HSE06 gives CuB3P2S2 in P-4m2 a calculated min. direct gap of 1.21 eV, a ρ of 3.56 g cm⁻³ and an energy relative to competing phases of 65 meV per atom.